DFT results

[ωB97M-V/SMD//B3LYP-D4 with no outer waters] [VF3(OH)(H2O)2] in water, distorted octahedron, spin multiplicity 2: intrinsic atomic orbital (IAO) charge of the V atom = 1.65 e, ⟨q_IAO⟩ of the F ligands = -0.53 e, net charge of the coordinated OH group in the intrinsic atomic orbital basis = -0.35 e, mean IAO partial charge on the H₂O ligands = 0.14 e, highest IAO charge on any H atom = 0.440 e, spin population at the V center = 0.99
[ωB97M-V/SMD//B3LYP-D4 with no outer waters] [VO(O2)(H2O)4]+ in water, distorted pentagonal bipyramidal, singlet, ligand bound by 2 O; ligand, in any protonation state: peroxide: intrinsic atomic orbital (IAO) charge of the V atom = 1.41 e, q_IAO(O2 ligand) = -0.72 e, mean IAO partial charge on the H₂O ligands = 0.18 e, IAO charge on the oxo ligand = -0.43 e, highest IAO charge on any H atom = 0.448 e
[ωB97M-V/SMD//B3LYP-D4 with no outer waters] [VOCl2(OH)2]²⁻ in aqueous solution, trigonal bipyramidal, doublet: intrinsic atomic orbital (IAO) charge of the V atom = 1.30 e, ⟨q_IAO⟩ of the Cl ligands = -0.70 e, ⟨q_IAO⟩ of the OH ligands = -0.60 e, IAO charge on the oxo ligand = -0.71 e, highest IAO charge on any H atom = 0.368 e, spin population at the V center = 1.10
[ωB97M-V/SMD//B3LYP-D4 with no outer waters] aqueous [V(OH)(H2O)5]⁺, octahedral, quartet: intrinsic atomic orbital (IAO) charge of the V atom = 1.13 e, mean IAO partial charge on the H₂O ligands = 0.12 e, net charge of the coordinated OH group in the intrinsic atomic orbital basis = -0.75 e, highest IAO charge on any H atom = 0.431 e, spin population at the V center = 2.94
[ωB97M-V/SMD//B3LYP-D4 with no outer waters] aqueous-phase [VF(H2O)5]2+, octahedral, spin multiplicity 3: intrinsic atomic orbital (IAO) charge of the V atom = 1.56 e, IAO-derived charge of ligand F = -0.57 e, mean IAO partial charge on the H₂O ligands = 0.20 e, highest IAO charge on any H atom = 0.453 e, spin population at the V center = 1.96
[ωB97M-V/SMD//B3LYP-D4 with no outer waters] [VF3(H2O)3]⁻ dissolved in water, octahedral, S = 3/2: intrinsic atomic orbital (IAO) charge of the V atom = 1.15 e, ⟨q_IAO⟩ of the F ligands = -0.80 e, mean IAO partial charge on the H₂O ligands = 0.09 e, highest IAO charge on any H atom = 0.425 e, spin population at the V center = 2.90
[ωB97M-V/SMD//B3LYP-D4 with no outer waters] aqueous [VOF2(HF)2(H2O)]⁺, distorted octahedral, singlet: intrinsic atomic orbital (IAO) charge of the V atom = 1.61 e, ⟨q_IAO⟩ of the F ligands = -0.41 e, mean q_IAO per HF ligand = 0.08 e, IAO charge on the oxo ligand = -0.25 e, net charge on the water ligand from IAO population analysis = 0.30 e, highest IAO charge on any H atom = 0.534 e
[ωB97M-V/SMD//B3LYP-D4 with no outer waters] [VCl(OH)2(H2O)3] in water, octahedral, spin multiplicity 3: intrinsic atomic orbital (IAO) charge of the V atom = 1.36 e, IAO-derived charge of ligand Cl = -0.70 e, ⟨q_IAO⟩ of the OH ligands = -0.53 e, mean IAO partial charge on the H₂O ligands = 0.14 e, highest IAO charge on any H atom = 0.436 e, spin population at the V center = 2.00
[ωB97M-V/SMD//B3LYP-D4 with no outer waters] aqueous-phase [V(OH)(H2O)5]2+, octahedral, spin multiplicity 3: intrinsic atomic orbital (IAO) charge of the V atom = 1.49 e, mean IAO partial charge on the H₂O ligands = 0.19 e, net charge of the coordinated OH group in the intrinsic atomic orbital basis = -0.41 e, highest IAO charge on any H atom = 0.450 e, spin population at the V center = 2.00
[ωB97M-V/SMD//B3LYP-D4 with no outer waters] aqueous [VOCl(OH)2(H2O)]⁻, trigonal bipyramidal, doublet: intrinsic atomic orbital (IAO) charge of the V atom = 1.35 e, IAO-derived charge of ligand Cl = -0.65 e, IAO charge on the oxo ligand = -0.70 e, ⟨q_IAO⟩ of the OH ligands = -0.58 e, net charge on the water ligand from IAO population analysis = 0.15 e, highest IAO charge on any H atom = 0.433 e
[ωB97M-V/SMD//B3LYP-D4 with no outer waters] [VF5(H2O)]²⁻ in aqueous solution, octahedral, spin multiplicity 3: intrinsic atomic orbital (IAO) charge of the V atom = 1.54 e, ⟨q_IAO⟩ of the F ligands = -0.73 e, net charge on the water ligand from IAO population analysis = 0.11 e, highest IAO charge on any H atom = 0.426 e, spin population at the V center = 1.90
[ωB97M-V/SMD//B3LYP-D4 with no outer waters] aqueous [VF4(H2O)2]⁻, octahedral, triplet: intrinsic atomic orbital (IAO) charge of the V atom = 1.54 e, ⟨q_IAO⟩ of the F ligands = -0.69 e, mean IAO partial charge on the H₂O ligands = 0.12 e, highest IAO charge on any H atom = 0.428 e, spin population at the V center = 1.90
[ωB97M-V/SMD//B3LYP-D4 with no outer waters] aqueous [VO2F3]²⁻, trigonal bipyramidal, singlet: intrinsic atomic orbital (IAO) charge of the V atom = 1.51 e, ⟨q_IAO⟩ of the F ligands = -0.68 e, avg. O(oxo) IAO charge = -0.74 e
[ωB97M-V/SMD//B3LYP-D4 with no outer waters] [V(NH3)(H2O)5]³⁺ complex in water, octahedral, spin multiplicity 3: intrinsic atomic orbital (IAO) charge of the V atom = 1.57 e, intrinsic atomic orbital charge on the ammonia ligand = 0.28 e, mean IAO partial charge on the H₂O ligands = 0.23 e, highest IAO charge on any H atom = 0.459 e, spin population at the V center = 2.00